compound & space group & system & functional & remark & net p-electron spin within the atom's projector augmented-wave sphere [electrons] \\
\hline
w-AlN & - & complex of a Li dopant on an Al site and a Zn dopant on an Al site, charge 0, spin 3/2, about Cs symmetry, nucleus: N with 2 Al at 1.86 Å, 1 Li at 1.96 Å and 1 Zn at 2.04 Å, 3.46 Å from the atom with the most spin & HSE06 & - & 0.472 \\
β-N4Si3 & - & Ag dopant on a Si site, charge -1, spin 1, about Cs symmetry, nucleus: N with 2 Si at 1.64 to 1.66 Å and 1 Ag at 2.02 Å, 2.02 Å from the atom with the most spin, mean of 2 alike & HSE06 & - & 0.117 \\
wurtzite GaN & P63mc, No. 186 & complex of an Al dopant on a Ga site and a Li dopant on a Ga site, charge -1, spin 1/2, about C1 symmetry, nucleus: N with 3 Ga at 1.94 Å, with the most spin & HSE06 & - & 0.519 \\
α-Al2O3 & R-3c & C on O's site next to La on Al's site, charge +1, spin 1/2, about C1 symmetry, nucleus: O with 1 C at 1.45 Å and 2 Al at 1.86 to 1.98 Å, 1.45 Å from the atom with the most spin & HSE06 & this charge is never the stable one & 0.044 \\
HfO2 (hafnium oxide) & Pca21, No. 29 & complex of a N dopant on an O site and a Sc dopant on a Hf site, charge +1, spin 1/2, on the O site with 3 Hf at a mean 2.10 Å, about C1 symmetry, nucleus: O with 3 Hf at 2.04 to 2.13 Å, 2.56 Å from the atom with the most spin & HSE06 & the electron may be partly the host's own & 0.025 \\
monoclinic Ga2O3 & - & Ir dopant on a Ga site, charge +2, spin 1, on the Ga site with 6 O at a mean 2.00 Å, about Cs symmetry, nucleus: O with 2 Ga at 1.90 to 2.03 Å and 1 Ir at 1.94 Å, 1.94 Å from the atom with the most spin, mean of 2 alike & HSE06 & - & 0.131 \\
B1 MgO & - & complex of a Ga dopant on a Mg site and a Ga dopant on a Mg site, charge +1, spin 1/2, about C2v symmetry, nucleus: O with 1 Ga at 2.07 Å and 5 Mg at 2.09 to 2.13 Å, 2.07 Å from the atom with the most spin, mean of 2 alike & HSE06 & this charge is never the stable one & 0.044 \\
ordered Hf0.5Zr0.5O2 & Pc, No. 7 & Pt dopant on a Hf site, polar orthorhombic phase, Hf and Zr in alternate (001) planes, charge -1, spin 1/2, about C1 symmetry, nucleus: O with 2 Zr at 2.06 to 2.16 Å and 1 Hf at 2.10 Å, 2.63 Å from the atom with the most spin & HSE06 & - & 0.033 \\
monoclinic ZrO2 & P21/c & Pt on Zr's site, charge +1, spin 1/2, about C1 symmetry, nucleus: O with 3 Zr at 2.05 to 2.19 Å, 2.79 Å from the atom with the most spin & HSE06 & - & 0.025 \\
α-quartz SiO2 & P3221 & Ga on Si's site next to S on O's site, charge 0, spin 1/2, about C1 symmetry, nucleus: O with 2 Si at 1.62 Å, 3.35 Å from the atom with the most spin & HSE06 & - & 0.006 \\
HfO4Si & I41/amd, No. 141 & complex of a P dopant on a Si site and an Y dopant on a Hf site, charge -1, spin 1/2, about C1 symmetry, nucleus: O with 1 P at 1.68 Å and 2 Hf at 2.08 to 2.19 Å, 1.68 Å from the atom with the most spin & HSE06 & this charge is never the stable one & 0.122 \\
bixbyite O3Y2 & - & Bi dopant on an Y site, charge -3, spin 1/2, on the Y site with 6 O at a mean 2.28 Å, about C1 symmetry, nucleus: O with 3 Y at 2.13 to 2.25 Å, 2.85 Å from the atom with the most spin & HSE06 & this charge is never the stable one & 0.051 \\